With PBEsol, we obtain for KMgBO3 (P63/mmc) a static relative permittivity of 7.9.

With PBE+D3(BJ), we obtain for a freestanding sheet of Sb2Te3 an IP of 4.77 eV.

With PBE, we obtain for Ga2BC2 (I4/mmm, no. 139) a density of states within about 0.2 eV of the Fermi energy of 0.151 states/eV per atom.

Calculations on ordered Mg0.6Cd0.4O (R-3m, no. 166) with PBEsol yield a ΔEf of -2.08 eV atom⁻¹.